Computed values

Q: What does HSE06 hybrid DFT give for BeHg3Se3Te (Amm2)?
A: The calculated VBM–CBM gap is 0.3 eV.

Q: What does PET-MAD-S 1.6 (machine-learned potential) give for intermetallic W₄Ir₂PtAg (Pmm2, orthorhombic) (+0.5% biaxial strain in the (001) plane)?
A: The volume per atom is 15 Å3/atom.

Task: estimate the MS-PBEl result for the barium niobium molybdenum oxide Ba₂NbMoO₆ (Fm3̄m, cubic) (at 10 GPa) (remark: not the ground state; doubtful: the cell isn't fully relaxed).
Answer: mean density of states in a window of roughly ±0.2 eV centred on E_F 0.321 states/eV per atom, spin polarization near E_F 41.36 % and maximum local spin moment 1.339 μB

Task: estimate the SevenNet-l3i5 (machine-learned potential) result for CoPtPdNi5 (P4/mmm) (+0.5% uniaxial strain along [110]).
Answer: volume per atom 12 Å3/atom

Q: What does DD-PBE0 give for the mercury gallium chloride HgGaCl₄ (P1̄, triclinic) (+2.4% uniaxial strain along [100])?
A: The calculated minimum direct energy gap is 5.268 eV.

Q: What does DFT-LDA give for intermetallic Co₄ZnIn₃ (P4/mmm, tetragonal)?
A: The volume per atom is 13 Å3/atom.

Task: estimate the r2SCAN+rVV10 result for ordered PtS₀.₂Se₀.₈Te (P3m1, trigonal).
Answer: lattice parameter along the a axis 3.894 Å, cell parameter along the c axis 25.57 Å, crystal density 9.701 g/cm³ and mean NN distance 2.602 Å

Task: estimate the PET-OMat-S (machine-learned potential) result for intermetallic ErOs₂ (Fd3̄m, cubic).
Answer: lowest ω_opt(Γ) (< 0 if imaginary) 46.43 cm^-1

Q: What does r2SCAN meta-GGA give for the lithium silver bismuth chloride LiAg₂BiCl₆ (R3, rhombohedral)?
A: The calculated minimum direct energy gap is 3.454 eV.

Q: What does PET-OMat-S (machine-learned potential) give for Mn3FePd4 (P2/m)?
A: The ΔE_f is -0.2 eV atom⁻¹.

Q: What does r2SCAN meta-GGA give for Sr2CoAuIn4 (Amm2)?
A: The ΔE_f is -0.4 eV atom⁻¹.

Q: What does BEEF-vdW give for the nickel copper oxide Ni₃CuO (Pm3̄m, cubic)?
A: The K_0 is 154 GPa.

Q: What does HSE06 hybrid DFT give for In₅AgSeS₇ (R3m, rhombohedral)?
A: The calculated minimum direct energy gap is 1.061 eV.

Q: What does BLYP give for MnVO4 (Cmmm) (remark: doubtful)?
A: The magnetic moment per atom is 0.6 μ_B/atom.

Task: estimate the GGA-PBEsol result for intermetallic Ir₃Fe₃Cu₂ (Cmmm, orthorhombic) (-3.6% biaxial strain in the (001) plane).
Answer: volume per atom 12 Å3/atom

Q: What does GGA-PBEsol give for CrSi2-type WAl₂ (at 2 GPa)?
A: The calculated VBM–CBM gap is 0.0 eV.

Q: What does DFT-LDA give for Tl₂MnSiTe₄ (I4̄2m, tetragonal)?
A: The magnetic moment per atom is 0.0 μ_B/atom.

Task: estimate the PET-OMat-S (machine-learned potential) result for InGa4N2As3 (R3m) (remark: without LO-TO splitting).
Answer: highest-frequency Γ mode without LO–TO splitting 565 cm^-1

Task: estimate the DFT-LDA result for intermetallic ZrCo₅ (F4̄3m, cubic) (-1.2% uniaxial strain along [111]).
Answer: volume per atom 12 Å3/atom

Q: What does DFT-LDA give for Pd₆SiC₂ (P6̄, hexagonal) (on the lattice of Ti6SiC2)?
A: The mean density of states in a window of roughly ±0.2 eV centred on E_F is 0.277 states/eV per atom.

Task: estimate the r2SCAN+SOC result for TaCo2Al (Fm-3m).
Answer: calculated VBM–CBM gap 0.0 eV

Q: What does rVV10 give for triclinic tetrathiafulvalene (C₆H₄S₄)?
A: The orientationally averaged effective hole mass (harmonic average) is 2.544 m0.

Task: estimate the SOGGA11 result for the cesium sodium titanium chloride Cs₂NaTiCl₆ (Fm3̄m, cubic) (at 6 GPa).
Answer: magnetic moment per atom 0.1 μ_B/atom

Q: What does HISS give for C₄H₁₄I₂CoN₂O₆ (P2₁/c, monoclinic)?
A: The calculated VBM–CBM gap is 5.2 eV.

Q: What does r2SCAN meta-GGA give for intermetallic TiCo₅Al₄ (P4/mmm, tetragonal) (+3% uniaxial strain along [110])?
A: The magnetic moment per atom is 0.2 μ_B/atom.

Task: estimate the HSE06 hybrid DFT result for the potassium silver manganese chloride KAgMnCl₆ (P312, trigonal).
Answer: maximum local spin moment 3.269 μB

Q: What does GGA-PBEsol give for the titanium telluride Ti₂Te₃ (R3̄, rhombohedral) (-1.5% biaxial strain in the (10-10) plane)?
A: The volume per atom is 23 Å3/atom.

Task: estimate the DFT-LDA result for intermetallic YReNi₄ (F4̄3m, cubic).
Answer: magnetic moment per atom 0.5 μ_B/atom

Task: estimate the r2SCAN+D3(BJ)-ATM result for C₇H₄Br₂Se (P2₁/m, monoclinic) (remark: doubtful).
Answer: orientationally averaged effective hole mass (harmonic average) 3.095 m0

Q: What does SCAN give for intermetallic Nb₆GaSn (Pm3̄, cubic)?
A: The volume per atom is 18 Å3/atom.

Task: estimate the GGA-PBEsol result for intermetallic TaMn₂In (P4/mmm, tetragonal) (spins ferromagnetic).
Answer: magnetic moment per atom 0.6 μ_B/atom

Q: What does AK13 give for OsIn2 (Fddd) (remark: doubtful: the gap is so narrow that the bands may be crossed or inverted)?
A: The calculated VBM–CBM gap is 0.1 eV.